{"formula": "Fe6AlGaSi4", "sg": "I4/mmm", "case": "-1.5% uniaxial strain along [001]", "xc": "PBEsol", "remark": "without LO-TO splitting", "ω_max(Γ) [1/cm]": 449}
{"formula": "BaSb2Al2O7", "sg": "R32", "case": "+2.4% uniaxial strain along [11-20], other dimensions held", "xc": "r2SCAN", "static εr": 8.5}
{"formula": "RbAgC2", "sg": "P4/mmm", "xc": "optB86b-vdW", "lowest optical phonon frequency at Γ (imaginary shown as negative) [1/cm]": 42.40}
{"formula": "ordered Mg0.5Hg0.5S", "sg": "Pmc2_1", "xc": "PBEsol", "mean atomic volume [A^3/atom]": 23.9}